DFT results

* BeZnSn$_2$As$_4$ in I$\bar{4}$2m, no. 121: LDA (remark: doubtful: it includes the strain energy of another functional's geometry) E$_{form}$ -0.2 eV per atom
* InAl$_4$P$_5$ in I$\bar{4}$, no. 82: GGA-PBEsol (remark: without LO-TO splitting) highest Γ-point phonon frequency 436 cm^-1